Computed values

Heusler Ni2TaGa(110) surface by RPBE (remark: on (110), N next to Ta, H to Ni and Ta) -> RPBE activation energy for NH3* dissociation 0.84 eV, RPBE energy of the NH3 dissociation transition state relative to the gas-phase molecule and clean surface -0.261 eV, RPBE energy of NH3 fragments coadsorbed on neighboring sites -1.68 eV